Calculated properties

| Formula | System | Method | Remark | Result |
|---|---|---|---|---|
| bare W(110) | Si atom (in SiH; bonded to H, and to 4 W of the surface) of reacted SiH2I2 (split into SiH2 (on W) and 2 × I (on W)), coverage 0.88 per nm² | RPBE ΔSCF on r2SCAN+rVV10 geometries | its lab check passed, but had no case like this; other products may be lower | core-level Si 2p3/2 binding energy (from the Fermi level, calibrated to one measured line) 99.48 eV |
| amorphous SiO2 with 4.1 F per nm² | surface Si atom (bonded to 3 O, and to Cl of the adsorbate; 3.4 Å below the adsorbate-free surface's top heavy atom) beside reacted BCl3 (split into BCl2 (on O) and Cl (on Si)), coverage 0.69 per nm² | PBEsol ΔSCF on r2SCAN+rVV10 geometries | its lab check passed, but had no case like this; one small patch, and a learned potential made the glass; the surface is metastable, as it has a lower form; other products may be lower | core-level Si 2p3/2 binding energy (from the vacuum level of the adsorbate-free surface, calibrated to one measured line) 109.14 eV; core-level Si 2p3/2 binding-energy shift (relative to the substrate's own line) -0.11 eV |